vdW-DF3-opt2 gives Ge substituting for Ga (site 3 of 3) in a sheet of InGa3Se4 (1 in 12) a work function of 4.67 eV.